DFT results

Hg2SbAs2P (P21) by DFT-HSE06 -> calculated bandgap 0.75 eV
SnTa2O6 (P2/c, #13) by DFT-r2SCAN -> calculated bandgap 2.41 eV
Zn7O6S (P6_3, #173) by an optimally tuned hybrid with spin-orbit coupling -> calculated bandgap 3.57 eV
Na2BaS2 (P-3m1, #164) by DFT-HSE06 -> calculated bandgap 4.00 eV